formula  space group  case  functional  remark  result
KRb3Al4As4O2  P1  -  HSE06  doubtful  harmonic mean of the directional hole effective masses 0.465 m0
PbAgNaSe2  P2/c, No. 13  -  r2SCAN  -  harmonic mean of the directional hole effective masses 0.576 m0
InYSe3  R3c, No. 161  -  PBEsol  -  harmonic mean of the directional hole effective masses 0.619 m0; polycrystalline shear modulus in the Voigt-Reuss-Hill approximation 15.27 GPa; E_Hill 42.36 GPa; elastic stiffness coefficient c11 91.78 GPa; elastic stiffness coefficient c12 60.56 GPa
HgCu2GeS3Te  Cm, No. 8  -  r2SCAN  doubtful: the gap is so narrow that the bands may be inverted  harmonic mean of the directional hole effective masses 0.782 m0
CdCl2-type nickel dioxide  -  ultrathin sheet, 1 layer  TASK  -  harmonic mean of the directional hole effective masses 3.815 m0
MgCdZn2Si2O8  Pm  -  vdW-DF  -  harmonic mean of the directional hole effective masses 1.989 m0
2H-strontium nickelate  -  -  HISS+SOC  doubtful  harmonic mean of the directional hole effective masses 2.096 m0
Tl2MgSiSe4  I-42m, No. 121  -  r2SCAN  -  harmonic mean of the directional hole effective masses 0.622 m0
NbCoCuIn  F-43m  -  HSE06  doubtful  harmonic mean of the directional hole effective masses 0.952 m0
Sb2SSe2  R3m  sheet, 3 layers  TASK  -  harmonic mean of the directional hole effective masses 0.967 m0
Cd4Zn2S5Se  P1, No. 1  -  r2SCAN  -  harmonic mean of the directional hole effective masses 0.353 m0; polycrystalline shear modulus in the Voigt-Reuss-Hill approximation 21.26 GPa; E_Hill 57.41 GPa; ΔE_mix vs. C222 Zn6S5Se and C222 Cd6S5Se 7.644 meV atom⁻¹; VRH Poisson's ratio 0.350; longitudinal sound velocity vl (polycrystalline) 4.398 km s⁻¹
Al5As2Sb3  Cm  -  MS2  -  harmonic mean of the directional hole effective masses 0.258 m0
Al5P3AsSb  R3m, No. 160  -  r2SCAN+rVV10  -  harmonic mean of the directional hole effective masses 0.291 m0
Nb4Sr3Ba2O15  P3m1, No. 156  -  r2SCAN  -  harmonic mean of the directional hole effective masses 1.488 m0
Ir4Sb4TeS3  R3, No. 146  -  r2SCAN  -  harmonic mean of the directional hole effective masses 0.453 m0; ΔE_mix vs. P213 IrSbTe and P213 IrSbS 53.09 meV atom⁻¹
PdSnS  P213  -  r2SCAN  doubtful: the gap is so narrow that the bands may be inverted  harmonic mean of the directional hole effective masses 0.403 m0
Hf2SSe3  P2_1/m, No. 11  ultrathin sheet, 2 layers  TASK  -  harmonic mean of the directional hole effective masses 0.242 m0
Cu3CaSi3GeO12  R-3, No. 148  -  r2SCAN+rVV10  -  harmonic mean of the directional hole effective masses 4.365 m0; highest spin magnetic moment among all atomic sites 0.689 Bohr magnetons; ΔE_mix vs. Im-3 CaCu3Ge4O12 and Im-3 CaCu3Si4O12 5.890 meV atom⁻¹
CdPbBr2I2  C2/m, No. 12  -  r2SCAN+D3(BJ)  -  harmonic mean of the directional hole effective masses 0.834 m0
SrS6  C2/c, No. 15  -  LDA  -  harmonic mean of the directional hole effective masses 0.397 m0
LuAP (LuAlO3)  Pm-3m, No. 221  -  AM05  -  harmonic mean of the directional hole effective masses 0.724 m0
zirconium diselenide (ZrSe2)  R-3m, No. 166  ultrathin sheet, 4 layers  r2SCAN+D3(BJ)-ATM  -  harmonic mean of the directional hole effective masses 0.206 m0
MnV2Br6  C2/m, No. 12  -  r2SCAN+rVV10  not the ground state; doubtful  harmonic mean of the directional hole effective masses 5.952 m0
Bi3Ir4AsS4  R3, No. 146  -  MGGAC  -  harmonic mean of the directional hole effective masses 0.443 m0